- LaYSc₆ [P-6m2, no. 187], neutral La on the Sc site (LaSc) (site 2 of 2), supercell of 24 atoms: PBEsol density of states N(E) averaged over approximately E_F ± 0.4 eV 1.609 states/eV per atom
- PtZn₃ [I4/mmm, no. 139], (100) facet, 3.7-Å-thick slab: PBEsol (remark: doubtful) vacuum work function 3.59 eV
- Mg2Sn2GeO8 [C2/m], (100) surface, 5.0 Å film: r2SCAN+rVV10 ionisation energy 7.41 eV
- Y5InTe4, (001) film, about 9 Å thick (on the ordered crystal's own axes), with Al for the outermost In: BEEF-vdW vacuum work function 3.41 eV
- HfTi₃Bi₂P₂ [P3m1, no. 156], (11-20) facet, 3.7-Å-thick slab: r2SCAN mean distance to the closest neighbouring atom 2.515 angstrom, film thickness t from the outermost nuclear positions 3.390 angstrom, smallest interatomic separation 2.386 angstrom
- ScPd₂Cu [P4/mmm, no. 123], Co substituting for Cu (CoCu), substituted fraction x = 1/8: HSE12s (remark: doubtful) density of states N(E) averaged over approximately E_F ± 0.4 eV 0.109 states/eV per atom
- Ru₃PtPd₂Si₃ [Pm, no. 6], Ag substituting for Pt (AgPt), substituted fraction x = 1/4: r2SCAN density of states N(E) averaged over approximately E_F ± 0.4 eV 0.655 states/eV per atom
- CaNi₂In₂ [C2/m, no. 12], (110) facet, 11.1-Å-thick slab: r2SCAN+rVV10 vacuum work function 4.21 eV
- BaMo₂F₈ [Immm, no. 71], (010) facet, 4.2-Å-thick slab: r2SCAN+D3(BJ) (remark: not the ground state) total magnetic moment per atom 0.55 μ_B/atom
- hexagonal Laves phase Be₂Re, (10-10) facet, 7.5-Å-thick slab: HSE06 density of states N(E) averaged over approximately E_F ± 0.2 eV 0.371 states/eV per atom
- Mg₅TiIr₆, (001) film, ≈13-Å-thick layer, film plane {110} in the underlying cubic frame: SOGGA vacuum work function 4.12 eV
- HgZn2Se3 [Cc], Bi substituting for Hg, 1 in 6: OFR2 calculated widest DOS gap near the Fermi level E_F 0.745 eV, calculated occupied-unoccupied gap 0.000 eV
- CuTeSe [P2₁3, no. 198], (001) facet, 9.4-Å-thick slab: PBEsol density of states N(E) averaged over approximately E_F ± 0.2 eV 0.645 states/eV per atom
- NbVO₅ [P2₁/m, no. 11], (010) facet, 9.2-Å-thick slab: PBEsol ionisation energy 6.54 eV
- Mg₂PdO₄ [Imma, no. 74], neutral vacant O site (VO) (next to 3 Mg and 1 Pd), supercell of 56 atoms: HSE06 (remark: doubtful) calculated widest DOS gap near the Fermi level E_F 1.064 eV
- BaSrZnP₂ [Cmc2₁, no. 36], (100) facet, 6.4-Å-thick slab: HSE06 ionisation energy 3.91 eV